Calculated properties

the gas-phase dissociative ionization e⁻ + NiOBr → NiBr + O⁺ + 2 e⁻ | B2GP-PLYP-D3(BJ)//ωB97X-D3(BJ) (remark: not checked against measurements; the double hybrid and the other functionals disagree) | thermodynamic threshold energy at 0 K: 16.15 eV
intermediate in the aqueous cleavage of the Si-O bond of Si(OSiH3)2(NH2)-OSiH3 (a cluster model of silicon oxynitride) by water, 3 further explicit waters, in pure water, associative path; at this point: adduct | ωB97M-V/SMD//B3LYP-D4 | Wiberg bond order (WBO) of the silicon–oxygen bond to the leaving group: 0.64 | IAO-derived charge of the silicon center: 1.84 e | IAO-derived partial atomic charge on the O being displaced: -1.01 e
N dangling bond (backed by two Si and one Ga) near the interface of Si₃N₄ on the polar faces of GaN, 1.5 Å into the amorphous Si3N4 from interface 1, the Ga face, (0001), of GaN against Si3N4, total charge 0, reaction: N-H → bare N + H on a nearby anion | HSE06 + transition-state theory with a kT/h prefactor (remark: one path at one site in one model; not checked against measurements) | lg(kf/s⁻¹), ZPE-corrected, at 125 °C: 9.6 | lg(kf/s⁻¹), ZPE-corrected, at 400 °C: 11.2 | base-10 logarithm of the reverse rate constant (s⁻¹) including zero-point energy at 125 °C: 11.0 | base-10 logarithm of the reverse rate constant (s⁻¹) including zero-point energy at 400 °C: 12.0
amorphous In-Zn oxide (In:Zn = 1:3), In atom (neighbours O at 2.04, 2.07, 2.08 and 2.10 Å; nearest metal Zn at 3.10 Å; 2.45 Å from the defect) at an O vacancy (charge +1; the missing O was bonded to 2 In and 2 Zn; nearest metals Zn at 1.8 Å, Zn at 2.3 Å, In at 2.4 Å, In at 2.6 Å and Zn at 2.8 Å) | HSE06 on r2SCAN geometries (remark: not checked against measurements; a learned potential made the glass; it may ionize in a larger cell; this method's Ga and In couplings were 30 to 70% too small in two measured radicals; the isotropic part lacks core polarization; this form is never the stable one in HSE06) | isotropic hyperfine constant A_iso of ¹¹⁵In: 185 MHz | principal value of A(¹¹⁵In) with the smallest magnitude: 179 MHz | ¹¹⁵In hyperfine interaction along the principal axis of second-strongest coupling: 180 MHz | principal hyperfine parameter Aii of ¹¹⁵In (largest in magnitude): 194 MHz
reaction Ta(N(CH3)2)2N* + H* → Ta(N(CH3)2)N* + HN(CH3)2* on N-terminated ε-TaN(10-11) | rev-vdW-DF2 (remark: this method puts whole depositions too far uphill) | ΔE of reaction with adsorbates at infinite separation: 1.24 eV
Zn_Mo defect 1.1 Å beneath the Si-terminated surface of tetragonal MoSi₂(112), Zn relaxes off the site | r2SCAN+rVV10 on rescaled rev-vdW-DF2 geometries (remark: the same calculation in rev-vdW-DF2 missed its lab check on pure metals; metastable, as a structure with a displaced host atom lies lower) | substitution energy of Zn for Mo relative to bulk Zn and bulk Mo: 3.04 eV | energy of segregation from the corresponding site 5.0 Å deep to this site (negative if favorable): -0.67 eV
non-crystalline In–Ga–Zn oxide with [In]:[Ga]:[Zn] = 5:1:6, O atom (bonded to 2 In and 2 Zn; 3.40 Å from the defect) at interstitial H (charge +1; as a hydroxyl; nearest metals Zn at 2.5 Å, In at 2.5 Å, Ga at 2.6 Å, Zn at 2.7 Å and Zn at 3.0 Å) | r2SCAN (remark: such values missed their lab check; a learned potential made the glass; includes a lasting rearrangement of the glass) | ¹⁷O quadrupole coupling constant (C_Q): -1.51 MHz | asymmetry parameter of the nuclear quadrupole interaction: 0.47
adsorbate-free W (110) facet, O atom (bonded to H and C, and to W of the surface) of intact adsorbed acetic acid, coverage 0.88 per nm² | r2SCAN ΔSCF on r2SCAN+rVV10 geometries (remark: its lab check passed, but had no case like this; at best metastable, as a reacted form is lower) | O 1s core-level binding energy (CLBE, Fermi-level reference, aligned to one measured peak): 533.34 eV
gas-phase dissociation FeCpH(CO)2⁺ → FeH(CO)2⁺ + Cp | ωB97M-V//ωB97X-D3(BJ) (remark: not checked against measurements; a ground state's spin is unsure; a structure keeps a stray imaginary mode) | dissociation energy at 0 K: 3.88 eV
electron-impact ion-pair formation from gas-phase SnCl₂Br giving SnClBr⁺ and Cl⁻ | r2SCAN-D4//ωB97X-D3(BJ) (remark: not checked against measurements) | thermodynamic threshold energy at 0 K: 8.07 eV
elementary step CNH* → NH* + C* on RhAl(110) with mixed Al/Rh termination | RPBE//rev-vdW-DF2 | barrier height from the adsorbed reactant to the transition state: 2.25 eV
InGaZnO₄ in P2/m, Si-on-Ga substitution complexed with a N-on-O substitution, Ga and Zn ordered in rows, charge +1, spin 1/2, on the O site with 2 Ga and 2 Zn at a mean 2.03 Å, about C1 symmetry, nucleus: Si with 3 O at 1.64 to 1.69 Å and 1 N at 1.76 Å, part of the defect, 1.76 Å from the atom with the most spin | HSE06 | local spin population from Voronoi analysis: -0.004 electrons | integrated s spin density inside the atomic PAW sphere: -0.004 electrons | net p-electron spin within the atom's projector augmented-wave sphere: -0.008 electrons | integrated d spin density inside the atomic PAW sphere: 0.003 electrons
rock salt AlN with Be on 2.08% of the cation sites and O on 2.08% of the anion sites, stress-free, one quasi-random Al47BeN47O cell | PBEsol (remark: not checked against measurements) | a lattice parameter: 4.041 Å
Si2N2O in Cmc21, F on O's site next to interstitial H, charge -1, spin 1/2, about Cs symmetry, nucleus: N with 3 Si at 1.71 to 1.79 Å, 1.79 Å from the atom with the most spin, mean of 2 alike | HSE06 (remark: this charge is never the stable one) | ¹⁴N A-tensor eigenvalue of smallest magnitude: 18.4 MHz | ¹⁴N A-tensor eigenvalue of intermediate magnitude: 18.5 MHz | A(¹⁴N) principal value (largest in magnitude): 23.5 MHz | part of the ¹⁴N hyperfine constant a_iso due to core-electron spin polarization: -1.15 MHz
reaction AlH2(hfac)* → AlH2* + hfac* on Al-terminated θ-CuAl2(001), hfac: hexafluoroacetylacetonate | harmonic transition-state theory on r2SCAN+rVV10//rev-vdW-DF2 (remark: the same calculation in rev-vdW-DF2 missed its lab check on barriers; DFT didn't follow the whole path) | log10(k1/s⁻¹), forward step, T = 200 °C: 3.6 | log10(k1/s⁻¹), forward step, T = 300 °C: 5.2 | log10(k1/s⁻¹), forward step, T = 400 °C: 6.4 | log10 of the reaction probability per gas-surface collision at 300 °C: 0.0
unsupported (010) nanosheet comprising 8 cationic layers of orthorhombic Pbcn-ZrO₂, indexed on a 5.0 × 5.6 × 5.2 Å cell, bare | LDA on r2SCAN+rVV10 geometries (remark: not checked against measurements; the Pbcn crystal isn't quite a minimum; the film left that phase as it relaxed, and what it became depends on the search) | surface excess energy per unit area relative to the parent crystal, averaged over both sides: 1.069 J m⁻² | total energy relative to the bulk m-phase (P21/c): 415.6 meV per cation | absolute electrostatic potential energy difference between the vacuum regions on either side of the slab: 0.00 eV